Calculated properties

When tetragonal Pt3RuU2Si4 (space group No. 115) is calculated with DFT-r2SCAN, the states at the Fermi level per eV per atom of its element (U 6d) is 0.28, the states at the Fermi level per eV per atom of its element (U 5f) is 0.78, the states at the Fermi level per eV per atom of its element (Ru 4d) is 0.23, the states at the Fermi level per eV per atom of its element (Pt 5d) is 0.078 and the states at the Fermi level per eV per atom of its element (Si 3p) is 0.099.